C6H3Br3N2 (Pca21) by r2SCAN+rVV10 => mean Bader basin volume (C) 10.3 Å³, mean Bader basin volume (H) 5.4 Å³, mean Bader basin volume (N) 12.7 Å³, mean Bader basin volume (Br) 33.6 Å³
Ca2AgAu (P21/m) by r2SCAN meta-GGA => mean Bader basin volume (Ca) 15.4 Å³, mean Bader basin volume (Ag) 34.6 Å³, mean Bader basin volume (Au) 38.1 Å³
GaZnPdRh (P4mm) by r2SCAN meta-GGA => mean Bader basin volume (Rh) 16.4 Å³, mean Bader basin volume (Pd) 16.5 Å³, mean Bader basin volume (Zn) 11.0 Å³, mean Bader basin volume (Ga) 11.1 Å³
Ga3Pd4MgSr2 (P-4m2) by r2SCAN meta-GGA => mean Bader basin volume (Sr) 18.8 Å³, mean Bader basin volume (Mg) 7.2 Å³, mean Bader basin volume (Pd) 26.0 Å³, mean Bader basin volume (Ga) 18.2 Å³
MnAu2F8 (P-1) by r2SCAN+U+rVV10 => mean Bader basin volume (Mn) 7.5 Å³, mean Bader basin volume (Au) 19.3 Å³, mean Bader basin volume (F) 13.5 Å³
PtRuCrMo (Pmmm) by r2SCAN meta-GGA => mean Bader basin volume (Mo) 13.5 Å³, mean Bader basin volume (Cr) 9.9 Å³, mean Bader basin volume (Ru) 15.4 Å³, mean Bader basin volume (Pt) 18.2 Å³
Fr2RbSiF7 (Cmmm) by r2SCAN meta-GGA => mean Bader basin volume (Fr) 37.4 Å³, mean Bader basin volume (Rb) 27.1 Å³, mean Bader basin volume (Si) 2.3 Å³, mean Bader basin volume (F) 15.2 Å³
BaTm2Te4 (Pnma) by r2SCAN+rVV10 => mean Bader basin volume (Ba) 28.3 Å³, mean Bader basin volume (Tm) 16.6 Å³, mean Bader basin volume (Te) 44.6 Å³
C21H13ClO (P-1) by r2SCAN+rVV10 => mean Bader basin volume (C) 10.6 Å³, mean Bader basin volume (H) 6.5 Å³, mean Bader basin volume (O) 17.2 Å³, mean Bader basin volume (Cl) 30.3 Å³
Sc2Si9B36C (Cm) by r2SCAN meta-GGA => mean Bader basin volume (Sc) 10.9 Å³, mean Bader basin volume (Si) 12.8 Å³, mean Bader basin volume (B) 9.0 Å³, mean Bader basin volume (C) 14.4 Å³
RbZnBr3 (Cmc21) by r2SCAN+rVV10 => mean Bader basin volume (Rb) 30.7 Å³, mean Bader basin volume (Zn) 13.2 Å³, mean Bader basin volume (Br) 38.7 Å³
Al12Cu7La2 (P-3) by r2SCAN meta-GGA => mean Bader basin volume (La) 21.6 Å³, mean Bader basin volume (Cu) 24.7 Å³, mean Bader basin volume (Al) 11.0 Å³
Nd3NaGeS7 (P63) by r2SCAN meta-GGA => mean Bader basin volume (Na) 7.7 Å³, mean Bader basin volume (Nd) 19.0 Å³, mean Bader basin volume (Ge) 11.9 Å³, mean Bader basin volume (S) 27.3 Å³
RhYTeO6 (P-31c) by r2SCAN meta-GGA => mean Bader basin volume (Y) 12.9 Å³, mean Bader basin volume (Rh) 11.9 Å³, mean Bader basin volume (Te) 8.6 Å³, mean Bader basin volume (O) 13.2 Å³
Rb4Zr3Te16 (C2/c) by r2SCAN+rVV10 => mean Bader basin volume (Rb) 30.0 Å³, mean Bader basin volume (Zr) 14.9 Å³, mean Bader basin volume (Te) 41.3 Å³
C9H12N4S (P-1) by r2SCAN+rVV10 => mean Bader basin volume (C) 9.3 Å³, mean Bader basin volume (H) 5.7 Å³, mean Bader basin volume (N) 12.7 Å³, mean Bader basin volume (S) 30.6 Å³
LiKF2 (P4/nmm) by r2SCAN meta-GGA => mean Bader basin volume (K) 18.3 Å³, mean Bader basin volume (Li) 2.8 Å³, mean Bader basin volume (F) 15.6 Å³
AgLiO2 (P42/mmc) by r2SCAN meta-GGA => mean Bader basin volume (Li) 2.9 Å³, mean Bader basin volume (Ag) 15.2 Å³, mean Bader basin volume (O) 14.0 Å³
LiGe2MoO6 (C2/c) by r2SCAN+U => mean Bader basin volume (Li) 3.3 Å³, mean Bader basin volume (Ge) 7.8 Å³, mean Bader basin volume (Mo) 12.2 Å³, mean Bader basin volume (O) 14.1 Å³
AlZnCuRu (Pmmm) by r2SCAN meta-GGA => mean Bader basin volume (Ru) 20.5 Å³, mean Bader basin volume (Cu) 13.7 Å³, mean Bader basin volume (Zn) 11.4 Å³, mean Bader basin volume (Al) 6.2 Å³
Th2KSe6 (Immm) by r2SCAN+rVV10 => mean Bader basin volume (K) 21.2 Å³, mean Bader basin volume (Th) 21.0 Å³, mean Bader basin volume (Se) 31.6 Å³
PdNi3ZrHf2As4 (Pm) by r2SCAN meta-GGA => mean Bader basin volume (Hf) 13.5 Å³, mean Bader basin volume (Zr) 13.9 Å³, mean Bader basin volume (Ni) 13.0 Å³, mean Bader basin volume (Pd) 18.0 Å³, mean Bader basin volume (As) 20.7 Å³
Zn2Ca3 (P42/mnm) by r2SCAN meta-GGA => mean Bader basin volume (Ca) 19.2 Å³, mean Bader basin volume (Zn) 40.6 Å³
GaCo5Ti4 (P4/mmm) by r2SCAN meta-GGA => mean Bader basin volume (Ti) 9.7 Å³, mean Bader basin volume (Co) 15.7 Å³, mean Bader basin volume (Ga) 12.9 Å³
Ti4C2O (C2/m) by r2SCAN meta-GGA => mean Bader basin volume (Ti) 10.8 Å³, mean Bader basin volume (C) 12.7 Å³, mean Bader basin volume (O) 10.9 Å³
AlAu2Pd4 (P1) by r2SCAN meta-GGA => mean Bader basin volume (Pd) 16.6 Å³, mean Bader basin volume (Au) 17.8 Å³, mean Bader basin volume (Al) 6.4 Å³
Hf3TiO8 (P-1) by r2SCAN meta-GGA => mean Bader basin volume (Hf) 9.7 Å³, mean Bader basin volume (Ti) 7.2 Å³, mean Bader basin volume (O) 12.1 Å³
Au3Cu2Ge (P4/mmm) by r2SCAN meta-GGA => mean Bader basin volume (Cu) 10.9 Å³, mean Bader basin volume (Au) 18.7 Å³, mean Bader basin volume (Ge) 16.7 Å³
Ba6Te5S (C2/m) by r2SCAN+rVV10 => mean Bader basin volume (Ba) 29.5 Å³, mean Bader basin volume (Te) 55.2 Å³, mean Bader basin volume (S) 42.3 Å³
Hf2MnCo6 (Fmmm) by r2SCAN meta-GGA => mean Bader basin volume (Hf) 13.3 Å³, mean Bader basin volume (Mn) 12.3 Å³, mean Bader basin volume (Co) 13.3 Å³
Na2Ga2TeSe3 (C2) by r2SCAN+rVV10 => mean Bader basin volume (Na) 10.7 Å³, mean Bader basin volume (Ga) 15.2 Å³, mean Bader basin volume (Te) 48.6 Å³, mean Bader basin volume (Se) 39.5 Å³
La2Y3Ir2 (C2/m) by r2SCAN meta-GGA => mean Bader basin volume (La) 29.8 Å³, mean Bader basin volume (Y) 22.4 Å³, mean Bader basin volume (Ir) 36.2 Å³